With HSE06, we obtain for interstitial B in BN (space group F-43m) (net spin 1 μB at charge 0 and 0 μB at charge -1) a mass-weighted displacement ΔQ between the charge states (0/-1) of 0.42 amu^½ Å and a largest displacement of an atom between the charge states (0/-1) of 0.04 Å.
Calculations on zinc blende ZnO with In on 8.33% of the cation sites and compensating vacancies on 4.17% of the cation sites (stress-free, one quasi-random Zn42In4O48 cell) with PBEsol (remark: not checked against measurements) yield an energy relative to the wurtzite phase of 12.8 meV per formula unit.